Calculated properties

TaNbS4 (P2/m) was studied in optB86b-vdW, where its net magnetization equals 0.00 μB/atom.
Within r2SCAN, for one domain at 0 K, chalcopyrite LiInTe2 (I-42d) is found to have an absolute value of the piezoelectric charge constant d$_{33}$ along the c axis of 0.0 pC/N.
CsCl-type CaPd was studied in DFT (PBE), where its density ρ equals 5.50 g/cm³, its E$_{hull}$ (compound itself excluded from the hull) equals -10 meV per atom, its cohesive energy equals 3.47 eV atom⁻¹ and its electronic density of states at the Fermi level N(E$_{F}$) equals 0.37 per eV per atom.
Ta$_{4}$Ni$_{4}$GeSi$_{3}$ (Pm) was studied in r2SCAN meta-GGA, where its mean linear thermal expansion coefficient at 300 K within the full quasi-harmonic approximation (r2SCAN) equals 7.7 ppm/K, its percentage of the positive CTE contribution offset by negative-Grüneisen modes at 300 K (r2SCAN) equals 0.0 % and its absolute deviation from 8 × 10⁻⁶/K of the average CLTE between 300 and 1000 K, calculated with r²SCAN equals 0.1 ppm/K.
Within r2SCAN meta-GGA, Si3P2 (P21/m) is found to have a mean effective mass m* of the heavier charge carrier of 0.67 m0.
rhombohedral RbK2CoF6 (No. 166) was studied in r2SCAN+U, where its density ρ equals 2.98 g/cm³ and its E$_{hull}$ (compound itself excluded from the hull) equals 40 meV per atom.
Within r2SCAN, of the electrons alone, at long wavelengths, In$_{3}$Sn$_{4}$P$_{3}$S$_{4}$ (P1) is found to have a refractive index of 3.376 and a birefringence of 0.106.
CaGe$_{3}$Sb$_{3}$Te (P4/mmm) was studied in r2SCAN meta-GGA, where its formation energy equals -0.16 eV atom⁻¹.
AgAlSiTe$_{4}$ (I$\bar{4}$) was studied in HSE06 hybrid DFT, where its calculated energy band gap equals 2.15 eV.
Nd$_{2}$Ni$_{3}$As$_{4}$ (P$\bar{4}$m2) was studied in a learned potential, quasi-harmonic to first order, on a structure that the potential relaxed and DFT didn't, where its average linear thermal expansion coefficient at 300 K (machine-learning potential) equals 12.3 ppm/K, its mean linear thermal expansion coefficient from 300 to 1000 K predicted by a machine-learning potential equals 12.8 ppm/K, its Grüneisen parameter γ at 300 K (MLIP) equals 1.91, its thermal pressure coefficient at 300 K from a machine-learning potential equals 4.24 MPa/K, its linear thermal expansion coefficient along the a axis at 300 K from a machine-learning potential equals 15.3 ppm/K and its coefficient of thermal expansion in the b direction at 300 K calculated with a machine learning interatomic potential equals 15.3 ppm/K.
delta′-NbN was studied in DFT (PBEsol), where its Allen–Dynes logarithmic average frequency equals 32.2 meV and its twice the first moment of the Eliashberg function α²F(ω) equals 319 meV².
KNbB2O6 (Pmn21) was studied in r2SCAN+rVV10, where its lowest optical phonon frequency equals 9 cm-1, its highest Γ-point phonon frequency including LO–TO splitting equals 1530 cm-1, its total bandwidth of hyperbolic dispersion equals 741 cm-1 and its ω$_{min}$ of the polar optical modes equals 68 cm-1.
Within r2SCAN+rVV10, Fr$_{2}$NaInI$_{6}$ (Fm$\bar{3}$m) is found to have a net magnetization of 0.00 μB/atom.
CaHgCl$_{4}$ (I4$_{1}$/a) was studied in r2SCAN+rVV10, where its pressure dependence of the mean index of refraction d⟨n⟩/dP equals 10.63 10⁻³ per GPa, its max. stress optical coefficient (SOC) equals 20.49 per TPa, its largest longitudinal-mode acousto-optic figure of merit equals 6.05 10⁻¹⁵ s³/kg and its maximum n⁷p²/(ρv) for Brillouin scattering equals 163 10⁻⁹ m² s/kg.
Within DFT (PBEsol), Sr$_{6}$GaGe (Amm2) is found to have an Allen–Dynes logarithmic average frequency of 7.0 meV and a twice the first moment of the Eliashberg function α²F(ω) of 31 meV².
monoclinic Na$_{2}$ZrCl$_{6}$ was studied in r2SCAN+rVV10, where its average volume per atom equals 24.4 A^3/atom.
YPt$_{2}$In$_{7}$ (I4/mmm) was studied in r2SCAN meta-GGA, where its width of the photon-energy range with indefinite permittivity equals 0.00 eV, its chroma C* equals 5, its L* equals 83, its red–green coordinate a* equals -1, its CIE 1976 colour parameter b* equals 5 and its minimum plasma energy over polarizations equals 4.36 eV.
Within r2SCAN meta-GGA, MgSnP$_{2}$ (P$\bar{4}$m2) (remark: without LO-TO splitting) is found to have a highest Γ-point phonon frequency of 358 cm-1.
Within r2SCAN+rVV10, LaCuSi$_{3}$ (I4mm) is found to have an average volume per atom of 17.6 A^3/atom.
Within r2SCAN meta-GGA, ScBe$_{2}$C$_{2}$ (P$\bar{3}$m1) is found to have a formation energy of -0.34 eV atom⁻¹.
SiAsCl (Pnnm) was studied in r2SCAN+rVV10, where its net magnetization equals 0.00 μB/atom.
CaY$_{2}$Te$_{2}$Br$_{4}$ (C2/m) was studied in r2SCAN, averaged at 300 K, where its average hole effective mass equals 0.78 m0.
Within DFT (PBEsol), Ti$_{2}$NbIn (Fm$\bar{3}$m) is found to have an Allen–Dynes logarithmic average frequency of 17.9 meV, a London penetration depth λ$_{L}$ in the clean limit of 55 nm, a ξ$_{clean}$ of 1109 nm and a twice the first moment of the Eliashberg function α²F(ω) of 179 meV².
Within r2SCAN meta-GGA, Na$_{2}$ZnSiO$_{4}$ (Pc) is found to have a net magnetization of 0.00 μB/atom.
Within r2SCAN, averaged at 300 K, Bi$_{2}$SiO$_{5}$ (Cmc2$_{1}$) is found to have an average hole effective mass of 1.57 m0.
Within r2SCAN meta-GGA, Li$_{2}$AgAu (Fm$\bar{3}$m) is found to have a r2SCAN square-wire resistivity ρ (w = 8 nm, T = 300 K) of 19.2 μΩ cm.
PbMgZn$_{2}$Te$_{4}$ (R3m) was studied in r2SCAN meta-GGA, where its formation energy equals -0.64 eV atom⁻¹.
Within r2SCAN+rVV10, BaPdPb (P2$_{1}$3) is found to have a formation energy of -0.65 eV atom⁻¹.
K$_{4}$B$_{10}$O$_{15}$(OH)$_{4}$ (C2/c) was studied in HSE06 hybrid DFT, where its calculated lowest direct bandgap equals 7.01 eV.
ordered Ta$_{0.5}$Nb$_{0.5}$B$_{2}$ (Immm) was studied in r2SCAN, from the Fermi surface, where its direction-averaged plasma frequency equals 8.24 eV.
RuIr3B (P3m1) was studied in r2SCAN, from the Fermi surface, where its direction-averaged plasma frequency equals 7.13 eV.
Within r2SCANh, AlB (P6$_{3}$/mmc) is found to have a net magnetization of 0.00 μB/atom.